Formula  Space group  System  Method  Result
ordered Cd0.2Zn0.8O  I4/mmm  ε_biax = +2% in the (001) plane  HSE06 hybrid DFT  cell volume per atom 10.8 Å^3/atom
MnLiPO5  P-1  -  HLE16  largest on-site spin moment 3.275 Bohr magnetons
SnGa4Sb2Te  Fmm2  chemically ordered, Fmm2  PET-MAD-S 1.6 (machine-learned potential)  K0 43 GPa
MnFe2Si  Fm-3m  -  DFT-LDA  element-resolved orbital moment for the most magnetic element 0.017 Bohr magnetons